| compound | system | functional | remark | result |
|---|---|---|---|---|
| O-terminated TiN(111) (1 ML of O on the sites of the next N layer, with H on one third of the O atoms) | surface O atom (bonded to 3 Ti, and to Al of the adsorbate; level with the adsorbate-free surface's top heavy atom) beside intact adsorbed AlEt3, adsorbed at an areal density of 1.08/nm² | PBEsol ΔSCF on r2SCAN+rVV10 geometries | its lab check passed, but had no case like this; an idealized termination | core-level O 1s binding energy (from the Fermi level, calibrated to one measured line) 530.93 eV |
| non-crystalline Al₂O₃ carrying 7.2 OH per nm² of surface | surface O atom (bonded to 3 Al; accepting an H bond from O; 2.9 Å below the adsorbate-free surface's top heavy atom) beside intact adsorbed GaMe3, adsorbed at an areal density of 0.90/nm² | r2SCAN ΔSCF on r2SCAN+rVV10 geometries | its lab check passed, but had no case like this; one small patch, and a learned potential made the glass; the surface is metastable, as it has a lower form; a bond of the surface opens | core-level O 1s binding energy (from the vacuum level of the adsorbate-free surface, calibrated to one measured line) 535.94 eV; core-level O 1s binding-energy shift (relative to the substrate's own line) -0.09 eV; initial-state part of the O 1s shift (relative to the substrate's own line) -0.16 eV; final-state (screening) part of the O 1s shift (relative to the substrate's own line) 0.07 eV |
| (101) face of alpha-cristobalite SiO₂ carrying 4.9 hydroxyls per square nanometre as single silanols | surface O atom (bonded to H and Si, and to Al of the adsorbate; donating an H bond to O; 0.1 Å below the adsorbate-free surface's top heavy atom) beside intact adsorbed AlBr3, adsorbed at an areal density of 0.61/nm² | PBEsol ΔSCF on r2SCAN+rVV10 geometries | its lab check passed, but had no case like this | core-level O 1s binding energy (from the vacuum level of the adsorbate-free surface, calibrated to one measured line) 539.78 eV; core-level O 1s binding-energy shift (relative to the substrate's own line) 1.84 eV |
| hydroxylated (1̄11) surface of monoclinic HfO₂ with 2.3 terminal and 2.3 bridging OH groups per nm² | O atom (in C5H9O2; bonded to C, and to Hf of the surface; one of 2 alike) of reacted tBuCOOH (split into C5H9O2 (on Hf) and H (on O)), adsorbed at an areal density of 0.76/nm² | PBEsol ΔSCF on r2SCAN+rVV10 geometries | its lab check passed, but had no case like this; other products may be lower | core-level O 1s binding energy (from the vacuum level of the adsorbate-free surface, calibrated to one measured line) 537.13 eV; core-level O 1s binding-energy shift (relative to the substrate's own line) 1.78 eV |
| amorphous InGaZnO4 with 6.9 OH per nm² | surface O atom (bonded to Ga and In, and to Ti of the adsorbate; 0.4 Å below the adsorbate-free surface's top heavy atom) beside the adsorbed product of the step O-H* + Ti(NMe2)4 → O-Ti(NMe2)3* + HNMe2, coverage 0.86 per nm² | PBEsol ΔSCF on r2SCAN+rVV10 geometries | its lab check passed, but had no case like this; one small patch, and a learned potential made the glass; the surface is metastable, as it has a lower form; the product may have lower forms | core-level O 1s binding energy (from the vacuum level of the adsorbate-free surface, calibrated to one measured line) 534.94 eV; core-level O 1s binding-energy shift (relative to the substrate's own line) 0.30 eV |
| Co(0001) (clean surface) | O atom (bonded to H and C; donating an H bond to O) of intact adsorbed acetylacetone (enol), adsorbed at an areal density of 1.19/nm² | r2SCAN ΔSCF on r2SCAN+rVV10 geometries | its lab check passed, but had no case like this | core-level O 1s binding energy (from the Fermi level, calibrated to one measured line) 532.31 eV |